Simulation summary

compound	space group	case	theory	remark	isotropic ²⁷Al HFCC [MHz]	axial part b of the aluminum-27 hyperfine interaction (A∥ = A_iso + 2b) [MHz]
α-aluminum(III) oxide	R3̄c	Fe interstitial defect (Feᵢ), charge -1, spin 1/2, about C1 symmetry, nucleus: Al with 6 O at 1.84 to 1.98 Å and 1 Fe at 2.26 Å, 2.26 Å from the atom with the most spin	HSE06	this charge is never the stable one; the isotropic part lacks core polarization	-21.0	1.85